Q: What does r²SCAN give for Bi2RaO6 (space group P-31m)?
A: The static dielectric constant is 11.3.

Q: What does r²SCAN give for InAgFr2Cl6 (space group Fm-3m)?
A: The static dielectric constant is 8.3.

Task: estimate the r²SCAN result for delafossite CuYO2 (space group R-3m) (-2% uniaxial strain along [11-20]).
Answer: static dielectric constant 10.2

Task: estimate the r²SCAN result for ZnCd2BeS4 (space group R3m) (+2.4% uniaxial strain along [11-20], other dimensions held).
Answer: static dielectric constant 10.1

Task: estimate the PBEsol result for La4S2TeSeH4 (space group C2/m) (+0.8% biaxial strain in the (001) plane).
Answer: static dielectric constant 15.4

Task: estimate the r²SCAN result for CaSb2SnO6 (space group R3) (remark: doubtful).
Answer: static dielectric constant 7.8

Q: What does r²SCAN give for Na6OS2 (space group P-3m1)?
A: The static dielectric constant is 18.7.

Task: estimate the r²SCAN result for Sr2ZnO2Br2 (space group C2/m) (-1% biaxial strain in the (100) plane).
Answer: static dielectric constant 10.4

Q: What does PBEsol give for PbCa4Te5 (space group I4/mmm) (at 1 GPa) (remark: doubtful)?
A: The static dielectric constant is 22.3.

Q: What does PBEsol give for half-Heusler PtTiGe (-0.75% uniaxial strain along [110])?
A: The static dielectric constant is 23.9.

Q: What does PBEsol give for Zn2CdCaTe4 (space group P-4m2) (remark: doubtful)?
A: The static dielectric constant is 10.8.

Task: estimate the PBEsol result for Zn4SrBaO6 (space group C2/m).
Answer: static dielectric constant 38.1